| formula | space group | system | method | result |
|---|---|---|---|---|
| Ca2Ir2GaGe3 | Cm | 193Ir Mössbauer spectrum | r2SCAN | average Mössbauer isomer shift (IS) referenced to iridium metal 0.46 mm/s |
| TmPtGa | Pnma | - | r2SCAN | ε2 at 3 eV excluding the intraband (Drude) term 11; ε2 at 5 eV excluding the intraband (Drude) term 7.1 |
| CaLaPt₄Sn₂ | P6̄m2 | - | r2SCAN | ε2 at 3 eV excluding the intraband (Drude) term 9.2; ε2 at 5 eV excluding the intraband (Drude) term 7.1 |
| Ca₇GeN₆ | Pbcn | - | r2SCAN | distance to the convex hull 0.0 meV per atom; cohesive energy (E_coh) 4.35 eV atom⁻¹; calculated density 3.33 g cm⁻³ |
| LaPd4Ag2 | I4/mmm | - | r2SCAN | stiffness coefficient c11 154 GPa; stiffness coefficient c12 123 GPa; stiffness coefficient c13 92.8 GPa; stiffness coefficient c33 175 GPa; stiffness coefficient c44 30.7 GPa; stiffness coefficient c66 46.7 GPa |
| Ba₃Zn₅Sc₂O₁₁ | F4̄3m | - | r2SCAN | K/μ 2.24; longitudinal sound velocity 5.65 km s⁻¹; shear wave velocity 2.99 km s⁻¹; average sound velocity 3.34 km s⁻¹; characteristic Debye temperature Θ 414 K; minimum lattice thermal conductivity κ_min 1.1 W m-1 K-1 |
| Sr₃LaNb₃O₁₂ | R3 | - | r2SCAN | principal EFG component Vzz at the La site 1.89 ×10²¹ V/m²; asymmetry parameter of the electric field gradient at La 0.00; unsigned quadrupole coupling constant (QCC) of La 9.40 MHz; highest-frequency La NQR line 2.01 MHz |
| Zr2FeCo6 | C2/m | - | r2SCAN | V/N 13 Å³/atom |